Simulation summary

PBE gives a (11-20)-oriented rhombohedral Al2CS surface (#160) (film 6.8 angstroms in thickness) an E_vac − E_CBM of 4.04 eV. mBJ predicts that Al replacing Si (Al_Si) (site 2 of 2) in y-Y2Si2O7 (site fraction 1/8) has a total magnetization of the cell of 1 μ_B and a largest on-site spin moment of 0.416 μ_B. PBEsol predicts that neutral P on the In site (P_In) (next to 2 As, 2 P and 2 Sb) in orthorhombic In4PAs2Sb (#65) (32 atoms per supercell) has a mean outward relaxation of the nearest neighbours around the defect of -0.122 Å and a largest displacement of a host atom of 0.289 Å. HSE06@PBE gives a (11-20)-oriented rhombohedral CdZnSSe surface (#160) (film 8.0 angstroms in thickness) an E_vac − E_VBM of 6.47 eV. PBE gives trigonal KRb2AgCr2O8 (#164) (remark: doubtful) a hole conductivity effective mass (directional harmonic mean) of 5.284 m_0. MS2 gives SnHf2TiO8 (P3m1) (remark: doubtful: it includes the strain energy of another functional's geometry) a SnHf3O8–SnTi3O8 mixing energy (P3m1 endmembers as reference) of -1.814 meV per atom. PBE predicts that Cs2Ni3Se4 (Fmmm) has a length of lattice vector a of 6.259 Å, a cell length b of 10.67 Å, a cell length c of 15.36 Å, a crystal density of 4.904 g/cm^3, a ⟨d_NN⟩ of 2.635 Å and an average bond length from Ni to its 4 closest atoms of 2.347 Å. PBE gives tetragonal SrTiO3 a direction-averaged optical dielectric constant of 6.348 and an orientationally averaged refractive index in the long-wavelength limit of 2.519. Measurements on SrTiO3 (cubic, Pm-3m) find a refractive index of 2.409 (at 589 nm, synthetic). Measurements on SrTiO3 (perovskite, Pm-3m) find an electronic permittivity of 5.2.